DFT results

formula  system  theory  remark  N 1s core-electron binding energy shift (ΔCEBE) from N with 2 C and one Si as bonded neighbors in an isolated Me2Si(NMe2)2 molecule [eV]  N 1s core-level shift in the initial-state approximation, referenced to N bonded to 2 C and Si in gaseous Me2Si(NMe2)2 [eV]  final-state term of the N 1s CLS vs N bonded to 2 C and Si in SiMe2(NMe2)2(g) [eV]
amorphous SiO2 surface at a coverage of 4.1 OH per nm²  N atom (in C5H15N2Si; bonded to 2 C and Si; accepting an H bond from O) of the adsorbed product of the step O-H* + SiMe2(NMe2)2 → O-SiMe(NMe2)2* + CH4, surface coverage 0.69 nm⁻²  r2SCAN ΔSCF on r2SCAN+rVV10 geometries  not checked against measurements; one small patch, and a learned potential made the glass; the surface is metastable, as it has a lower form; the product may have lower forms  0.76  1.46  -0.70